Computed values

An O atom (bonded to 3 In and 1 Zn; 3.20 Å from the defect) at an O vacancy with one H 2.5 Å away (charge -1; as H on metal; the missing O was bonded to 2 In, 1 Ga and 1 Zn; the metals nearest to the vacant site are In at 1.6 Å, Ga at 1.7 Å, Zn at 2.3 Å, In at 2.6 Å and In at 3.5 Å) in non-crystalline In–Ga–Zn oxide with [In]:[Ga]:[Zn] = 2:3:1 was studied in HSE06 on r²SCAN geometries (remark: such values missed their lab check; a learned potential made the glass; metals trap two of the electrons, and in HSE06 such forms are almost never as stable as charge +1), where its ¹⁷O C_Q equals 2.92 MHz.

Within r²SCAN+rVV10, the reaction Se-Se + HBr → Se-Br + H-Se of one molecule with one Se-Se bond in amorphous GeSe2 (at the bond with the lowest transition state found) (remark: barely checked against measurements; a learned potential made the glass; probably about 0.2 eV too low, to judge by coupled cluster on molecules) is found to have an E_act with respect to the molecule's most favorable state next to the bond of 1.13 eV.

Within HSE06, an Ir-for-Ga substitution (Ir_{Ga}) in zincblende GaAs [F-43m] (charge 0, spin 1, about Cs symmetry, nucleus: Ga with 4 As at 2.45 to 2.46 Å, 4.01 Å from the atom with the most spin, mean of 2 alike) (remark: the ground state is unsure; the isotropic part lacks core polarization) is found to have an A_iso(⁶⁹Ga) of 48.7 MHz and a ⁶⁹Ga anisotropic hyperfine parameter b (A∥ = a + 2b) of 2.94 MHz.

SiH2Cl2 adsorbed on Si-terminated C54-TiSi2(111) precovered with 3.9 (Cp) per nm² (slab cell with a surface area of 1.82 nm²) was studied in r²SCAN+rVV10//rev-vdW-DF2 (remark: the same calculation in rev-vdW-DF2 missed its lab check on clean surfaces; the layer has a lower arrangement that the search missed), where its Ead (negative = bound) equals -0.37 eV.

A Zn atom (bonded to 4 O at 1.84 to 2.32 Å) in gallium zinc oxide (amorphous, 1 Ga per 2 Zn) (sample 3, generated by quenching, no defect introduced) was studied in r²SCAN with semicore states (remark: such values missed their lab check; a learned potential made the glass; the sign means little, as η is near 1), where its QCC C_Q for Zn-67 equals -39.0 MHz.

Within r²SCAN, N on O's site near the interface of SiO2 on the polar faces of Al0.25Ga0.75N (5.5 Å into the amorphous SiO2 from interface 2, the N face, (000-1), of Al0.25Ga0.75N against SiO2, at a site bonded to 2 Si) (remark: one site in one model; its depth differs with its charge; the same calculation in HSE06 missed its lab check) is found to have an ε(0/-1) − E_VBM, Al0.25Ga0.75N of 2.14 eV.

Within HSE06, a vanadium-for-Sn substitution in tetragonal SnO (chemical potentials referenced to the elemental phases) (remark: an unsure finite-size correction; a hybrid suits this metal reservoir poorly; not checked against measurements) is found to have an E_form at the VBM (q = +1) of -1.61 eV.

The 19 O atoms (those within 4 Å of the defect) at an O vacancy with one H 2.9 Å away (charge -1; as H on metal; the missing O was bonded to 1 In, 1 Ga and 2 Zn; the metals nearest to the vacant site are Ga at 1.7 Å, In at 1.9 Å, Zn at 2.2 Å, Zn at 2.3 Å and In at 3.6 Å) in amorphous In-Ga-Zn oxide (In:Ga:Zn = 3:2:1) was studied in r²SCAN (remark: not checked against measurements; a learned potential made the glass; it may ionize in a larger cell; metals trap two of the electrons, and in HSE06 such forms are almost never as stable as charge +1; without the cell's charged background, about 0.2 eV higher per unit of positive charge), where its average initial-state O 1s BE shift vs. the same atoms in the defect-free cell equals -0.11 eV.

Within r²SCAN, the recoil ejection of SiBr3 from the surface of initially bare Si(100), with buckled dimers (p(2×2)), then modified (added Br: 10.2 per nm²) (kick along the outward normal to the group SiBr3 as a whole, which has 1 Si-Si bond to the surface and whose Si lies 1.15 Å below the highest atom, 1.18 nm² cell at 0 K) is found to have a length of its Si-Si bond to the surface (before the kick) of 2.44 Å, an average length of the Si-Br bonds within the group before the kick of 2.22 Å and a total QTAIM charge of the group prior to recoil of -0.10 e.

Within LAK on r²SCAN geometries, an O atom (bonded to 4 In at 2.09 to 2.15 Å) in non-crystalline In–Ga–Zn oxide with [In]:[Ga]:[Zn] = 4:1:1 (sample 7, generated by quenching, no defect introduced) (remark: such values missed their lab check; a learned potential made the glass) is found to have a ¹⁷O C_Q of 1.54 MHz.

An N atom (in H5N2Si; bonded to 2 H and N) of the adsorbed product of the step N-SiH2Cl* + N2H4 → N-SiH2(NHNH2)* + HCl (earlier: SiH2Cl2 binds at N-H and loses Cl as HCl) on β-Si3N4(0001) slab terminated by 6.0 NH2 and 6.0 NH per square nanometer of surface (surface coverage 0.67 nm⁻²) was studied in HSE06 ΔSCF on r²SCAN+rVV10 geometries (remark: its lab check passed, but had no case like this; the product may have lower forms), where its N 1s core-level binding energy (CLBE, from the surface's pre-adsorption vacuum level, aligned to one measured peak) equals 404.20 eV and its ΔBE(N 1s) vs. the substrate peak equals 3.76 eV.

An In atom (bonded to 6 O; 3.56 Å from the defect) at an O vacancy holding one H (charge -1; as H on metal; the missing O was bonded to 4 Zn; nearest metals Zn at 1.7 Å, Zn at 1.7 Å, Zn at 1.9 Å, Zn at 2.3 Å and Zn at 3.2 Å) in indium zinc oxide (amorphous, 1 In per 2 Zn) was studied in r²SCAN (remark: such values missed their lab check, which had only other elements; a learned potential made the glass; it may ionize in a larger cell; metals trap two of the electrons, and in HSE06 such forms are almost never as stable as charge +1), where its C_Q(¹¹⁵In) equals 265 MHz and its ηQ equals 0.68.

A pair made of a substitutional S atom and a substitutional N atom (S_{C}–N_{C}) in C [Fd-3m] (charge +2, spin 1/2, about C3v symmetry, nucleus: C with 4 C at 1.52 to 1.54 Å, 5.35 Å from the atom with the most spin, mean of 3 alike) was studied in HSE06, where its ¹³C Fermi contact term a equals 7.57 MHz, its ¹³C anisotropic hyperfine parameter b (A∥ = a + 2b) equals 0.98 MHz, its Voronoi spin population of the atom equals 0.007 electrons, its s-projected spin magnetization within the atom's PAW sphere equals 0.001 electrons and its site-projected net spin of p character (PAW sphere) equals 0.004 electrons.

interstitial hydrogen in amorphous indium zinc oxide (In:Zn = 1:1) (162-atom model no. 3) was studied in HISS + transition-state theory with r²SCAN prefactors (remark: a learned potential made the glass; the activation energy is too high, to judge by measurements), where its log10 of the diffusion prefactor in cm²/s (charge +1, 100 to 400 °C) equals -0.6.

Ru(EtCp)2 adsorbed on bare W(110) (coverage 0.88 per nm², intact) was studied in r²SCAN+rVV10 (remark: partly dissociated, with a bond stretched by over 18%), where its maximum change in Ru–C bond length upon adsorption equals 2.464 Å, its largest change in carbon-carbon bond length on adsorption equals 0.128 Å and its maximum change in C–H bond length upon adsorption equals 0.033 Å.

The reaction I(g) → I(surface) on initially bare Au(100), after adsorbing 0.7 I per nm² (1.34 nm² cell) was studied in RPBE//r²SCAN+rVV10 (remark: r2SCAN+rVV10 missed its lab check), where its mean ΔE_rxn from zero up to this coverage equals -1.75 eV.